wurtzite zinc oxide [P6₃mc], complex formed by a lithium atom occupying a zinc lattice site and a missing zinc atom, charge -1, spin 1, about C1 symmetry, nucleus: Zn with 4 O at 1.95 to 1.97 Å, 1.97 Å from the atom with the most spin, the higher in isotropic coupling's size of 2 such by r2SCAN on HSE06 geometries → quadrupole coupling constant of ⁶⁷Zn 11.0 MHz, integrated spin magnetization in the atom's Voronoi volume 0.011 electrons